According to rev-vdW-DF2, the reaction Ir(MeCp)(cod)* → Ir(cyclo[C(CH2)CHCHCHCH])(cod)* + H* on Ir(211) precovered with 7.7 CO per nm² (1.82 nm² cell, cod: 1,5-cyclooctadiene) (remark: this method missed its lab check on clean surfaces' barriers; it binds differently on the clean surface) has a ΔΔE_TS (covered − clean, each vs. gas phase) of 3.07 eV.

According to optB88-vdW//rev-vdW-DF2, HI* → H* + I* on CH2CHCH2-precovered Ru(0001) (2.9 CH2CHCH2/nm²) (1.02 nm² cell) (remark: the same calculation in rev-vdW-DF2 missed its lab check on clean surfaces' barriers; the clean surface's value is doubtful) has a ΔΔE_TS (covered − clean, each vs. gas phase) of 0.11 eV.

According to rev-vdW-DF2, the reaction ScCp2Cl* → Sc(cyclo[CCHCHCHCH])CpCl* + H* on Al/Sc-terminated Al3Sc(111) precovered with 10.3 Sc per nm² (2.03 nm² cell) (remark: this method missed its lab check on clean surfaces' barriers; the surface itself rearranges; it binds differently on the clean surface) has a ΔΔE_TS (covered − clean, each vs. gas phase) of -2.37 eV.

At the r²SCAN+rVV10//rev-vdW-DF2 level, the reaction Ti(CH3)2Cp2* + H* → Ti(CH3)Cp2* + CH4* on Si-terminated C54-TiSi2(111) precovered with 13.2 H per nm² (1.82 nm² cell) (remark: the same calculation in rev-vdW-DF2 missed its lab check on clean surfaces' barriers; the layer has a lower arrangement that the search missed; the surface itself rearranges; the search may have missed a lower arrangement of the layer; may include a further rebuilding of the surface; only an estimate, as no saddle converged; the clean surface's cell may differ in width) shows a ΔΔE_TS (covered − clean, each vs. gas phase) of 0.26 eV.

At the RPBE//rev-vdW-DF2 level, CoH(PF3)4* dissociation to Co(PF3)4* and H* on the Co/Si-terminated CoSi(100) surface at a preadsorbed Co coverage of 20.5 nm⁻² (1.56 nm² cell) (remark: it binds differently on the clean surface; the clean surface's value is doubtful) shows a ΔΔE_TS (covered − clean, each vs. gas phase) of 0.28 eV.

At the r²SCAN+rVV10//rev-vdW-DF2 level, the decomposition of adsorbed MoOCl4 to adsorbed MoOCl3 and adsorbed Cl on silicon-terminated tetragonal MoSi2(112) with 6.5 preadsorbed chlorine atoms per square nanometer (1.24 nm² cell) (remark: the same calculation in rev-vdW-DF2 missed its lab check on clean surfaces' barriers; the saddle has no imaginary mode on a rigid slab; the surface itself rearranges; the layer rearranges into a higher form than its reference, and a lower one may exist; may include a further rebuilding of the surface; it binds differently on the clean surface) shows a ΔΔE_TS (covered − clean, each vs. gas phase) of 2.23 eV.

At the RPBE//rev-vdW-DF2 level, the reaction Rh(hfac)(CO)2* → Rh(CO)2* + hfac* on Rh(211) precovered with 10.1 H per nm² (1.78 nm² cell, hfac: hexafluoroacetylacetonate) (remark: the barrier may be far too high, as the path may not begin at the reactant's lowest pose; DFT didn't follow the whole path; it binds differently on the clean surface; the clean surface's value is doubtful) shows a ΔΔE_TS (covered − clean, each vs. gas phase) of 1.67 eV.

At the optB88-vdW//rev-vdW-DF2 level, the elementary step CH3CH2I* → CH3CHI* + H* on Cl-covered Mo(110) with 8.9 preadsorbed Cl atoms per nm² (1.12 nm² cell) (remark: the same calculation in rev-vdW-DF2 missed its lab check on clean surfaces' barriers; the layer rearranges into a higher form than its reference, and a lower one may exist; the clean surface's value is doubtful; it binds differently on the clean surface) shows a ΔΔE_TS (covered − clean, each vs. gas phase) of 2.58 eV.

According to r²SCAN+rVV10//rev-vdW-DF2, the surface step Si3H8* + Cl* → SiH3SiH2SiH2* + HCl* on the Ni/Si-terminated NiSi(111) surface at a preadsorbed Cl coverage of 6.9 nm⁻² (1.16 nm² cell) (remark: the same calculation in rev-vdW-DF2 missed its lab check on clean surfaces' barriers; the surface itself rearranges; it binds differently on the clean surface) has a ΔΔE_TS (covered − clean, each vs. gas phase) of 0.70 eV.

According to rev-vdW-DF2, AlH(CH3)2* → Al(CH3)2* + H* on the Al-terminated Al3Ta(110) surface with 8.6 CH3O/nm² preadsorbed (1.4 nm² cell) (remark: this method missed its lab check on clean surfaces' barriers; the layer has a lower arrangement that the search missed; the surface itself rearranges; the layer rearranges into a higher form than its reference, and a lower one may exist; the barrier may be too low, as DFT didn't follow the whole path; it binds differently on the clean surface) has a ΔΔE_TS (covered − clean, each vs. gas phase) of 1.24 eV.

According to RPBE//rev-vdW-DF2, the reaction Si2H6* → 2 SiH3* on Si-terminated IrSi(011) (axes b < a < c) precovered with 7.6 Si per nm² (1.57 nm² cell) (remark: it binds differently on the clean surface; the clean surface's value is doubtful) has a ΔΔE_TS (covered − clean, each vs. gas phase) of -0.06 eV.

According to r²SCAN+rVV10//rev-vdW-DF2, the reaction Si3H8* → SiH3SiH2* + SiH3* on Si-terminated PtSi(011) (axes b < a < c) precovered with 15.8 Si per nm² (1.58 nm² cell) (remark: the same calculation in rev-vdW-DF2 missed its lab check on clean surfaces' barriers; the search may have missed a lower arrangement of the layer; the clean surface was searched harder than the layer) has a ΔΔE_TS (covered − clean, each vs. gas phase) of 0.56 eV.

According to RPBE//rev-vdW-DF2, SiH3Cl* → SiH3* + Cl* on the Si-terminated NbSi2(10-12) surface with 7.8 CH3O/nm² preadsorbed (1.53 nm² cell) (remark: the saddle has no imaginary mode on a rigid slab; the surface itself rearranges; the layer rearranges into a higher form than its reference, and a lower one may exist; the barrier may be too low, as DFT didn't follow the whole path; it binds differently on the clean surface) has a ΔΔE_TS (covered − clean, each vs. gas phase) of 3.04 eV.

According to r²SCAN+rVV10//rev-vdW-DF2, Rh(CH2CHCH2)(CO)2* dissociation to Rh(CH2CHCH)(CO)2* and H* on the Al/Rh-terminated RhAl(110) surface at a preadsorbed Al coverage of 15.8 nm⁻² (1.01 nm² cell) (remark: the same calculation in rev-vdW-DF2 missed its lab check on clean surfaces' barriers; the surface itself rearranges; it binds differently on the clean surface) has a ΔΔE_TS (covered − clean, each vs. gas phase) of 2.00 eV.

At the RPBE//rev-vdW-DF2 level, TaI5* dissociation into TaI4* and I* on Si-terminated TaSi2(10-12) with 17.7 preadsorbed Ta atoms per nm² (1.53 nm² cell) (remark: the layer has a lower arrangement that the search missed; the surface itself rearranges; the clean surface was searched harder than the layer; only an estimate, as no saddle converged; a reactant or product has no intact minimum; the clean surface's value is doubtful) shows a ΔΔE_TS (covered − clean, each vs. gas phase) of -5.33 eV.

At the rev-vdW-DF2 level, the reaction Cu(hfac)2* + H* → Cu(hfac)* + Hhfac* on Al-terminated θ-CuAl2(001) precovered with 10.9 H per nm² (1.83 nm² cell, Hhfac: hexafluoroacetylacetone (enol), hfac: hexafluoroacetylacetonate) (remark: this method missed its lab check on clean surfaces' barriers; the surface itself rearranges; the layer rearranges into a higher form than its reference, and a lower one may exist; only an estimate, as no saddle converged; the clean surface's cell may differ in width; it binds differently on the clean surface) shows a ΔΔE_TS (covered − clean, each vs. gas phase) of 1.27 eV.